Relaxed structures from a DFT study of the aqueous cleavage of the Si-Si bond of SiH3-SiH3 (a cluster model of silicon) by HF; 6 further explicit waters

They can include metastable forms and fragments. Learned potentials proposed many of the starting structures.

The reactants' complex (1 F, 19 H, 6 O and 2 Si atoms, singlet), relaxed in B3LYP-D4 in a continuum of water:
28
pbc="F F F"
Si -1.886 -0.361 1.92
Si -2.932 1.388 0.754
F 0.521 -2.934 -0.863
O -1.218 -1.184 -1.958
O 2.48 -1.718 -0.34
O 0.062 1.155 -1.504
O 2.216 -0.389 1.972
O 1.078 1.857 0.952
O 2.618 0.344 -2.059
H -2.871 -1.443 2.188
H -1.367 0.131 3.224
H -0.76 -0.932 1.144
H -4.161 1.809 1.48
H -2.034 2.566 0.639
H -3.324 0.95 -0.611
H 1.415 -2.376 -0.613
H -0.644 -1.865 -1.537
H -2.084 -1.282 -1.536
H 2.572 -0.979 -1.006
H 2.379 -1.264 0.545
H -0.475 0.331 -1.649
H -0.376 1.852 -2.015
H 1.751 0.435 1.675
H 1.598 -0.827 2.577
H 0.631 1.625 0.103
H 0.413 2.33 1.473
H 2.699 0.079 -2.988
H 1.7 0.703 -1.968

The products' complex (1 F, 19 H, 6 O and 2 Si atoms, singlet), relaxed in B3LYP-D4 in a continuum of water:
28
pbc="F F F"
Si 0.614 0.264 2.233
Si -1.248 -3.228 0.994
F -0.504 -0.078 3.424
O -1.44 2.831 0.209
O -2.273 0.553 -1.081
O 0.042 0.229 -2.55
O 1.925 -1.335 -1.35
O 2.173 0.71 0.494
O 0.967 2.453 -1.122
H -0.139 -0.118 1.028
H 1.725 -0.625 2.622
H 0.822 1.705 2.459
H -0.688 -2.981 2.345
H -1.9 -4.561 0.963
H -2.249 -2.181 0.672
H 0 0.081 -3.507
H 0.146 2.701 -0.634
H -1.827 2.023 -0.214
H -2.363 -0.196 -0.472
H -1.468 0.353 -1.616
H 0.699 -0.424 -2.196
H 0.658 1.776 -1.765
H 1.529 -2.101 -0.907
H -0.154 -3.191 -0.007
H 2.102 -0.686 -0.63
H 3.038 1.023 0.8
H -1.986 3.567 -0.105
H 1.799 1.435 -0.088

An intermediate (1 F, 19 H, 6 O and 2 Si atoms, singlet), relaxed in B3LYP-D4 in a continuum of water:
28
pbc="F F F"
Si -1.074 -0.491 2.027
Si -1.435 -2.016 0.28
F -2.381 0.69 1.34
O 1.185 2.545 -0.047
O 2.401 0.329 -0.441
O 2.376 -1.318 1.553
O -1.098 0.492 -2.774
O 1.26 -0.759 -2.437
O -1.435 2.135 -0.609
H -1.901 -0.586 3.264
H 0.028 -1.474 2.606
H -0.1 0.627 1.895
H -1.978 -3.286 0.85
H -2.367 -1.607 -0.811
H -0.143 -2.383 -0.369
H -1.817 -0.159 -2.738
H 1.252 2.838 0.875
H 0.212 2.438 -0.22
H 1.898 1.206 -0.237
H 2.358 -0.293 0.367
H 1.499 -1.381 2.005
H 3 -1.052 2.247
H 1.054 -1.681 -2.214
H -1.262 1.09 -2.003
H 1.931 -0.131 -1.242
H 0.374 -0.319 -2.564
H -1.986 2.92 -0.743
H -1.853 1.625 0.138

An intermediate (1 F, 19 H, 6 O and 2 Si atoms, singlet), relaxed in B3LYP-D4 in a continuum of water:
28
pbc="F F F"
Si 0.898 -0.087 2.327
Si -1.336 -2.765 0.377
F -0.069 -0.213 3.672
O -1.281 2.694 0.294
O -2.222 0.518 -1.169
O -0.012 0.412 -2.455
O 1.152 -1.652 -1.424
O 2.309 0.145 0.297
O 1.124 2.225 -1.067
H 1.631 -1.364 2.351
H -0.084 0.08 1.246
H 1.705 1.108 2.64
H -1.133 -2.792 1.889
H -2.255 -3.979 0.277
H -2.458 -1.717 0.389
H 0.485 1.186 -1.975
H 1.653 1.616 -0.499
H -1.733 3.537 0.13
H -2.272 -0.275 -0.597
H -1.997 1.265 -0.565
H 0.458 -0.44 -2.142
H -0.939 0.402 -1.999
H 1.568 -2.332 -1.978
H 0.41 -2.123 -0.897
H 2.051 -0.575 -0.329
H 3.258 0.032 0.462
H -1.264 2.603 1.26
H 0.353 2.488 -0.514
